Computed values

Task: estimate the r²SCAN result for the Ti-Ti pair (Ti on Cu's site) in Cu (Fm-3m) (108-site supercell) (remark: this method missed its lab check on indium's pairs in Cu and Ag; the interaction reaches far, so further shells and periodic images may matter).
Answer: binding energy E_b in the most energetically favorable arrangement identified (positive values indicate attraction) 0.111 eV